Task: estimate the r2SCAN result for tetragonal BaZn2Ge2 in P4/nmm.
Answer: volume 21.6 Å³ per atom

Q: What does r2SCAN give for rhombohedral RbBe2AlF8 in R-3m?
A: The E_above_hull is 23 meV per atom, the E_coh is 5.14 eV/atom and the ρ_calc is 2.75 g/cc.